Calculated properties

* C2 Sn1 Ti1 in R-3m: PW91 electronic density of states near the Fermi level (within about 0.2 eV) 0.207 states/eV per atom, ⟨vF⟩ 5.008 10⁵ m/s
* Co3 Ni1 Ru1 in R3m: r2SCAN V/N 12 Å³/atom
* cubic BaTiO3 in Pm-3m, +0.5% uniaxial strain along [110]: vdW-DF-cx conduction-band effective mass 0.57 m_0; vs experimental value: BaTiO3 (P4mm): electron mass 6.5 m_e (n-type)
* ordered ReS1.5Se0.5, 2D sheet: rSCAN electronic density of states near the Fermi level (within about 0.2 eV) 0.275 states/eV per atom
* Ca3 Cr1 In1 O6 in R-3c: r2SCAN magnetic moment 0.0 Bohr magnetons per atom
* WZ AlAs: GFN1-xTB (tight binding) lowest optical phonon frequency at Γ (imaginary shown as negative) 38.35 cm-1
* C2 Ge2 Pb1 Si3 in P3m1: PBE V/N 17 Å³/atom
* Al3 Pt2 in P-3m1, under 10 GPa pressure: MEAM (force field) V/N 15 Å³/atom